Compound	System	Functional	Remark	Result
solvated second intermediate (INT2) in H3O⁺-assisted H3PO4 cleavage of the Si-N bond of cluster Si(CH3)(NH2)2-NHSiH3 (SiCN model) in aqueous solution	3 further explicit waters, etchant at 1 mol/L, its parts already together, associative path; at this point: adduct	B3LYP-D4/C-PCM	-	Si–N_LG distance (LG: leaving group) 1.983 Å; new-bond length d(Si–O) 1.660 Å; angle between the newly bound group and the leaving group at the reaction center 85 degrees
CH3C(CH3)NCHCHN adsorbed on Al-terminated NiAl(100)	-	rev-vdW-DF2	this method missed its lab check	E_f [CH4(g)/NH3(g)/H2(g) reference] 3.08 eV
intermediate in the aqueous oxidation of the Zn-Se bond of Zn(OH)(H2O)2-SeH (a cluster model of ZnSe) by Br2	3 further explicit waters, etchant at 1 mol/L, multistep oxidation; at this point: with the bond whole and no new group other than water on the metal	B3LYP-D4/C-PCM	-	Zn–Se_LG distance (LG: leaving group) 2.497 Å
4H-SiC/SiO2 heterostructure formed on the polar faces	C atom (bonded to 3 Si at 1.77 to 1.78 Å; 2.1 Å from the defect's centre; 5.7 Å into the 4H-SiC from the interface at the C face (000-1) of 4H-SiC) (the lower in binding energy of 2 such) at a Si vacancy (charge -3; spin moment 1 μB; 6.4 Å into the 4H-SiC from the interface at the C face (000-1) of 4H-SiC) in a stack	HSE06 ΔSCF	atoms' shifts narrowly missed their lab check; one small model of the interface; the mean of any spin-split line	change in the same atom's C 1s binding energy on introducing the defect -3.10 eV
NH2 substituting for Te in freestanding monolayer 2H-MoTe2	-	HSE06 hybrid DFT	the spin is unsure; may be a broken-symmetry spin state; such sites, shapes and spins missed their lab check	net spin polarization N_↑ − N_↓ in the -2 charge state 1 μB
hydroxylated α-cristobalite SiO2(101) (single silanols, 4.9 OH/nm²)	band of the O-H stretch of OH bonded to Ga and Hf (one mode per cell) at the reacting site after the step Hf-O-H* + GaMe3 → Hf-O-GaMe2* + CH4 (earlier: HfCl4 binds at O-H and loses Cl as HCl, then H2O replaces the grafted group's Cl with OH, releasing HCl (three times)), 1.6 nm² per periodic cell	r²SCAN+rVV10	not checked against measurements; the product may have lower forms	out-of-plane IR intensity per cell 44 km/mol
reaction SiCH3* + H* → CH4* + Si* on Mo/Si-terminated tetragonal MoSi2(110)	-	RPBE//rev-vdW-DF2	not checked against measurements	energy change of the surface reaction, each species adsorbed on its own 0.06 eV
gallium zinc oxide (amorphous, 5 Ga per 1 Zn)	Ga atom (bonded to 4 O; 3.46 Å from the defect) at an O vacancy holding one H (charge +1; as H on metal; the missing O was bonded to 3 Ga; nearest metals Ga at 1.8 Å, Ga at 2.1 Å, Ga at 2.9 Å, Ga at 3.1 Å and Ga at 3.7 Å)	HSE06 on r²SCAN geometries	such values missed their lab check; a learned potential made the glass; includes a lasting rearrangement of the glass	gallium-71 quadrupolar coupling C_Q 17.2 MHz
Br at the Mo(001)/TiN(001) coincidence interface	solute at the most open of the Mo sites, 0.79 nm² of interface per solute, matching 8:9 surface unit cells, rotated 45°, TiN at -0.7% and -0.7% strain	r2SCAN meta-GGA	not checked against measurements; an idealized interface, with no sites tried inside the TiN	energy change on moving the solute from a substitutional site in bulk Mo to the segregation site -2.07 eV
reaction HfI4(g) + 2 Si2H6(g) → HfSi2(s) + 2 SiI2(g) + 6 H2(g)	-	rev-vdW-DF2	this method missed its lab check, putting depositions too far uphill	reaction energy (electronic) 2.44 eV; Δ_rG at 200 °C, p_i = 1 bar for every gas -0.53 eV; Δ_rG at 300 °C, p_i = 1 bar for every gas -1.09 eV; Δ_rG at 400 °C, p_i = 1 bar for every gas -1.65 eV
a-In–Ga–Zn–O with cation ratio In:Ga:Zn = 1:3:6	In atom (neighbours O at 2.05, 2.08, 2.16, 2.22 and 2.22 Å; nearest metal Zn at 2.97 Å; 2.37 Å from the defect) at an O vacancy (charge +2; the missing O was bonded to 1 In and 3 Zn; nearest metals Zn at 2.2 Å, Zn at 2.2 Å, Zn at 2.3 Å, In at 2.4 Å and Zn at 3.0 Å)	HSE06 on r²SCAN geometries	such values missed their lab check, which had only other elements; a learned potential made the glass; includes a lasting rearrangement of the glass	C_Q(¹¹⁵In) -289 MHz; asymmetry η_Q of the quadrupole coupling tensor 0.49
MoO2Br2 adsorbed on Mo(321) precovered with 10.8 O per nm²	1.11 nm² cell	optB88-vdW//rev-vdW-DF2	the same calculation in rev-vdW-DF2 missed its lab check on clean surfaces; the layer rearranges into a higher form than its reference, and a lower one may exist; an adsorbed state may be short-lived; it may split as it lands	ΔΔE_ads vs. clean surface (positive = weaker binding) 3.00 eV